Relaxed structures from a DFT study of the gas-phase ligand exchange Ti(CH3)Cl3 + Zn(C2H5)2 → Ti(C2H5)Cl3 + Zn(C2H5)(CH3)

They can include metastable forms and fragments. Learned potentials proposed many of the starting structures.

An intermediate (5 C, 3 Cl, 13 H, 1 Ti and 1 Zn atoms, singlet), relaxed in ωB97X-D3(BJ):
23
pbc="F F F"
Ti -1.277 -1.095 -0.825
C -3.181 -0.431 -1.125
H -3.439 0.261 -0.305
H -3.9 -1.261 -1.166
H -3.185 0.129 -2.076
Cl -0.583 1.307 -0.95
Cl -1.725 -3.247 -0.537
Cl -0.188 -0.999 1.336
Zn 0.433 1.227 1.099
C -0.291 -1.336 -2.595
H -0.398 -0.43 -3.21
H -0.738 -2.192 -3.124
C 1.157 -1.602 -2.182
H 1.597 -0.736 -1.658
H 1.236 -2.476 -1.515
H 1.797 -1.804 -3.057
C 1.451 2.394 2.294
H 0.819 3.265 2.541
H 2.308 2.8 1.73
C 1.93 1.697 3.575
H 1.088 1.307 4.169
H 2.499 2.381 4.228
H 2.587 0.839 3.353
